Simulation summary

According to HSE, the point defect S_{O} in a-LaHfO (atomic ratio La:Hf:O = 18.2:18.2:63.6) (site-averaged) (remark: this method failed its lab check; a learned potential made the glass) has an E(2+/0) - E_VBM of 2.06 eV and an E_CBM - E(2+/0) of 3.27 eV.

According to r2SCAN+rVV10, amorphous Si43H35C22 at 2.335 g/cm³ (remark: a learned potential made the glass) has a Young's modulus of 124.071 GPa, an average bond distance of 2.072 Å, a ΔE_form of 0.114 eV atom⁻¹ and a scalar pressure of 4.740 GPa.

At the r²SCAN level, the point defect Ni_{i} in a-SiNO (atomic ratio Si:N:O = 36.4:18.2:45.5) (EF = 0 at the VBM, Ni reference state: fcc crystal, averaged over sites) (remark: the same calculation in HSE06 failed its lab check in oxides; a learned potential made the glass) shows an E_f (q = +2) of 0.72 eV, an E_f (q = +1) of 0.84 eV and an E_f (q = 0) of 2.83 eV.

At the r²SCAN level, amorphous hafnium niobium oxide (Nb/(Hf+Nb) = 0.35) (remark: a learned potential made the glass) shows a static relative permittivity εr of 21.015.

According to r2SCAN+rVV10, amorphous lanthanum germanium titanium tantalum oxide (Ge/(La+Ge+Ti+Ta) = 0.27, Ti/(La+Ge+Ti+Ta) = 0.27, Ta/(La+Ge+Ti+Ta) = 0.15) (remark: a learned potential made the glass) has a harmonic heat capacity at 500 K of 0.483 J g⁻¹ K⁻¹ and a harmonic heat capacity at 600 K of 0.500 J g⁻¹ K⁻¹.

According to r²SCAN, Fe–Zr–P amorphous alloy (68 at.% Fe, 20 at.% Zr and 12 at.% P) (remark: a learned potential made the glass; this method failed its lab check) has a κ_lat at room temperature of 0.70 W/mK.

According to r²SCAN, Co–Ga–P amorphous alloy (74 at.% Co, 5 at.% Ga and 21 at.% P) (remark: a learned potential made the glass) has a harmonic heat capacity at 100 K of 0.234 J g⁻¹ K⁻¹, a harmonic heat capacity at 150 K of 0.323 J g⁻¹ K⁻¹, a harmonic heat capacity at 200 K of 0.372 J g⁻¹ K⁻¹, a harmonic heat capacity at 250 K of 0.401 J g⁻¹ K⁻¹, a harmonic heat capacity at room temperature of 0.418 J g⁻¹ K⁻¹ and a harmonic heat capacity at 400 K of 0.438 J g⁻¹ K⁻¹.

At the r2SCAN+rVV10 level, amorphous B78H22 at 1.967 g/cm³ (remark: a learned potential made the glass) shows a Young's modulus of 229.568 GPa, a ⟨CN⟩ of 6.087, an average bond distance of 1.783 Å, a ΔE_form of 0.108 eV atom⁻¹ and a scalar pressure of 1.766 GPa.